| Formula | Space group | Theory | Energy difference between the n-type and p-type doping limits [eV] |
|---|---|---|---|
| AlSbO4 | Cmmm | derived from HSE06, and from the study of doping limits (r2SCAN, against HSE06's band edges) | 2.21 |